{"compound": "strontium oxide", "space_group": "P6_3/mmc, #194", "system": "+2% equibiaxial strain in (11-20), other strain components zero", "method": "HSE06+BSE", "spectral reflectance at 589 nm [%]": 12.65, "real refractive index (589 nm)": 2.104, "observed": "unstrained SrO (rock-salt, Fm-3m): refractive index 1.87 (at 589 nm)"}
{"compound": "intermetallic MnZn12", "space_group": "Im-3, #204", "system": "lattice parameters set to MnAl12 values", "method": "r2SCAN", "spectral reflectance at 589 nm [%]": 81.49, "real refractive index (589 nm)": 1.935, "optical extinction coefficient at a wavelength of 589 nm": 5.761, "real refractive index (193 nm)": 0.326, "optical extinction coefficient at a wavelength of 193 nm": 1.767}
{"compound": "lithium ruthenium sulfide LiRuS3", "space_group": "R-3, #148", "method": "PBEsol", "spectral reflectance at 589 nm [%]": 37.83, "real refractive index (589 nm)": 2.003, "optical extinction coefficient at a wavelength of 589 nm": 1.967, "real refractive index (193 nm)": 1.666, "optical extinction coefficient at a wavelength of 193 nm": 1.110}
{"compound": "intermetallic Pt5ZnAl2", "space_group": "Cmmm, #65", "method": "PBEsol", "spectral reflectance at 589 nm [%]": 57.59, "real refractive index (589 nm)": 3.884, "optical extinction coefficient at a wavelength of 589 nm": 3.575, "real refractive index (193 nm)": 2.017, "optical extinction coefficient at a wavelength of 193 nm": 1.765}
{"compound": "nickel oxide", "space_group": "P3m1, #156", "method": "r2SCAN", "spectral reflectance at 589 nm [%]": 43.68, "real refractive index (589 nm)": 1.651, "optical extinction coefficient at a wavelength of 589 nm": 2.167, "real refractive index (193 nm)": 1.680, "optical extinction coefficient at a wavelength of 193 nm": 1.070, "observed": "NiO (bunsenite): refractive index 2.37 (at 671 nm, lithium light)"}
{"compound": "GaIn2STe2", "space_group": "P4mm, #99", "method": "TM", "spectral reflectance at 589 nm [%]": 34.01, "real refractive index (589 nm)": 3.026, "optical extinction coefficient at a wavelength of 589 nm": 1.461, "real refractive index (193 nm)": 1.032, "optical extinction coefficient at a wavelength of 193 nm": 1.992}
{"compound": "Al5N3As2", "space_group": "I4/mmm", "method": "MS-B86bl", "spectral reflectance at 589 nm [%]": 29.31, "optical extinction coefficient at a wavelength of 589 nm": 0.944, "real refractive index (193 nm)": 1.717}
{"compound": "Ti6Al2O", "space_group": "P-3m1", "method": "TASK", "spectral reflectance at 589 nm [%]": 53.73, "real refractive index (589 nm)": 3.307, "optical extinction coefficient at a wavelength of 589 nm": 3.168, "real refractive index (193 nm)": 1.453, "optical extinction coefficient at a wavelength of 193 nm": 1.853}
{"compound": "strontium iron zinc oxide Sr2FeZnO6", "space_group": "Fm-3m, #225", "method": "PBEsol", "spectral reflectance at 589 nm [%]": 41.09, "optical extinction coefficient at a wavelength of 589 nm": 2.123, "real refractive index (193 nm)": 1.707, "optical extinction coefficient at a wavelength of 193 nm": 0.219}
{"compound": "Ag2GeHgS4", "space_group": "Pmn2_1, #31", "system": "lattice parameters set to Ag2HgGeSe4 values", "method": "PBEsol", "spectral reflectance at 589 nm [%]": 30.01, "real refractive index (589 nm)": 3.125, "optical extinction coefficient at a wavelength of 589 nm": 0.919, "real refractive index (193 nm)": 2.108, "optical extinction coefficient at a wavelength of 193 nm": 1.667}
{"compound": "iron thallium oxide FeTlO3", "space_group": "R-3, #148", "system": "[1-100]–[11-20] shear strain: +1.5%", "method": "r2SCAN", "spectral reflectance at 589 nm [%]": 40.29, "real refractive index (589 nm)": 3.037, "optical extinction coefficient at a wavelength of 589 nm": 2.012, "real refractive index (193 nm)": 1.365, "optical extinction coefficient at a wavelength of 193 nm": 1.600}
{"compound": "intermetallic AuZn5", "space_group": "Cmmm, #65", "method": "r2SCAN", "spectral reflectance at 589 nm [%]": 83.92, "optical extinction coefficient at a wavelength of 589 nm": 5.409, "optical extinction coefficient at a wavelength of 193 nm": 1.799}
{"compound": "Au2AgCu2In", "space_group": "P-6m2", "method": "PBEsol", "remark": "doubtful: two programs disagree under PBEsol", "spectral reflectance at 589 nm [%]": 49.06, "optical extinction coefficient at a wavelength of 589 nm": 2.485, "real refractive index (193 nm)": 1.233}
{"compound": "Pt2NiAl3", "space_group": "Ibam", "method": "TM", "spectral reflectance at 589 nm [%]": 66.12, "real refractive index (589 nm)": 2.585, "optical extinction coefficient at a wavelength of 589 nm": 4.203, "real refractive index (193 nm)": 1.043, "optical extinction coefficient at a wavelength of 193 nm": 1.792}
{"compound": "Co2GePdSi2", "space_group": "P4/mmm, #123", "system": "P = 12 GPa", "method": "MS-PBEl", "spectral reflectance at 589 nm [%]": 51.76, "real refractive index (589 nm)": 2.584, "optical extinction coefficient at a wavelength of 589 nm": 2.930, "real refractive index (193 nm)": 2.865, "optical extinction coefficient at a wavelength of 193 nm": 2.469}
{"compound": "intermetallic HfTiRhAg3", "space_group": "P4mm, #99", "method": "v2-sregTM", "spectral reflectance at 589 nm [%]": 50.69, "real refractive index (589 nm)": 3.204, "optical extinction coefficient at a wavelength of 589 nm": 2.884, "real refractive index (193 nm)": 1.330, "optical extinction coefficient at a wavelength of 193 nm": 2.383}
{"compound": "bismuth lanthanum aluminum oxide Bi2LaAlO6", "space_group": "P4/mmm, #123", "method": "r2SCAN", "spectral reflectance at 589 nm [%]": 40.07, "real refractive index (589 nm)": 3.948, "optical extinction coefficient at a wavelength of 589 nm": 1.367, "real refractive index (193 nm)": 0.545, "optical extinction coefficient at a wavelength of 193 nm": 1.054}
{"compound": "Al2B5N4As3", "space_group": "Imm2", "method": "PBEsol", "spectral reflectance at 589 nm [%]": 35.34, "real refractive index (589 nm)": 2.300, "optical extinction coefficient at a wavelength of 589 nm": 1.827, "real refractive index (193 nm)": 2.025, "optical extinction coefficient at a wavelength of 193 nm": 1.835}
{"compound": "intermetallic Mn3Ta5", "space_group": "P4/mmm, #123", "method": "r2SCAN", "spectral reflectance at 589 nm [%]": 59.73, "real refractive index (589 nm)": 4.974, "real refractive index (193 nm)": 1.710, "optical extinction coefficient at a wavelength of 193 nm": 2.889}
{"compound": "intermetallic Mn2Au5", "space_group": "C2/m, #12", "system": "FM spin arrangement", "method": "PBEsol", "spectral reflectance at 589 nm [%]": 50.95, "optical extinction coefficient at a wavelength of 589 nm": 2.822, "optical extinction coefficient at a wavelength of 193 nm": 1.679}
{"compound": "HgGeSe", "space_group": "P21/m", "method": "MGGAC", "spectral reflectance at 589 nm [%]": 58.49, "optical extinction coefficient at a wavelength of 589 nm": 3.660, "real refractive index (193 nm)": 0.972, "optical extinction coefficient at a wavelength of 193 nm": 1.744}
{"compound": "NiGe", "space_group": "P63/mmc", "method": "PBEsol", "spectral reflectance at 589 nm [%]": 57.84, "real refractive index (589 nm)": 2.565, "optical extinction coefficient at a wavelength of 589 nm": 3.410, "real refractive index (193 nm)": 1.217, "optical extinction coefficient at a wavelength of 193 nm": 2.323}
{"compound": "cadmium zinc selenide CdZnSe2", "space_group": "Amm2, #38", "method": "r2SCAN", "spectral reflectance at 589 nm [%]": 29.11, "real refractive index (589 nm)": 3.321, "optical extinction coefficient at a wavelength of 589 nm": 0.264, "real refractive index (193 nm)": 2.134, "optical extinction coefficient at a wavelength of 193 nm": 1.652}
{"compound": "intermetallic TiAg3", "space_group": "Fm-3m, #225", "method": "PBEsol", "spectral reflectance at 589 nm [%]": 44.65, "real refractive index (589 nm)": 2.935, "optical extinction coefficient at a wavelength of 589 nm": 2.393, "real refractive index (193 nm)": 1.243, "optical extinction coefficient at a wavelength of 193 nm": 2.035}
{"compound": "hexagonal SrNiO3", "space_group": "P63/mmc", "system": "at 9 GPa", "method": "r2SCAN", "remark": "doubtful: two programs disagree under PBEsol", "spectral reflectance at 589 nm [%]": 35.75, "real refractive index (589 nm)": 3.940, "optical extinction coefficient at a wavelength of 589 nm": 0.353, "optical extinction coefficient at a wavelength of 193 nm": 0.838}
{"compound": "intermetallic Ru2AgCu5", "space_group": "P3m1, #156", "system": "[0001] axis strained uniaxially by -3%", "method": "r2SCAN", "spectral reflectance at 589 nm [%]": 66.32, "real refractive index (589 nm)": 2.454, "optical extinction coefficient at a wavelength of 589 nm": 4.149, "real refractive index (193 nm)": 1.131, "optical extinction coefficient at a wavelength of 193 nm": 1.848}
{"compound": "intermetallic IrRh6In", "space_group": "P4/mmm, #123", "system": "[001] axis strained uniaxially by -1.5%", "method": "r2SCAN", "spectral reflectance at 589 nm [%]": 77.08, "real refractive index (589 nm)": 2.499, "optical extinction coefficient at a wavelength of 589 nm": 5.600, "real refractive index (193 nm)": 0.963, "optical extinction coefficient at a wavelength of 193 nm": 1.925}
{"compound": "zirconium tantalum silicide Zr5TaSi4", "space_group": "P4/m, #83", "method": "SCAN", "spectral reflectance at 589 nm [%]": 49.60, "real refractive index (589 nm)": 3.271, "optical extinction coefficient at a wavelength of 589 nm": 2.779, "real refractive index (193 nm)": 2.156, "optical extinction coefficient at a wavelength of 193 nm": 2.441}
{"compound": "tungsten dioxide", "space_group": "Pbca, #61", "method": "TPSS", "spectral reflectance at 589 nm [%]": 30.26, "real refractive index (589 nm)": 2.881, "optical extinction coefficient at a wavelength of 589 nm": 1.210, "real refractive index (193 nm)": 1.693, "optical extinction coefficient at a wavelength of 193 nm": 0.952}
{"compound": "Ag2SSnTe3Zn", "space_group": "Cm, #8", "system": "-1% biaxial strain parallel to (001)", "method": "PBEsol", "spectral reflectance at 589 nm [%]": 29.76, "real refractive index (589 nm)": 3.178, "optical extinction coefficient at a wavelength of 589 nm": 0.802, "real refractive index (193 nm)": 1.453, "optical extinction coefficient at a wavelength of 193 nm": 2.080}
{"compound": "intermetallic Co4NiCu", "space_group": "P3m1, #156", "method": "r2SCAN", "spectral reflectance at 589 nm [%]": 64.73, "real refractive index (589 nm)": 3.088, "optical extinction coefficient at a wavelength of 589 nm": 4.279, "real refractive index (193 nm)": 1.452, "optical extinction coefficient at a wavelength of 193 nm": 1.621}
{"compound": "nickel indium oxide NiIn2O4", "space_group": "Imma, #74", "method": "PBEsol", "spectral reflectance at 589 nm [%]": 18.56, "real refractive index (589 nm)": 2.442, "optical extinction coefficient at a wavelength of 589 nm": 0.381, "real refractive index (193 nm)": 1.698, "optical extinction coefficient at a wavelength of 193 nm": 0.694}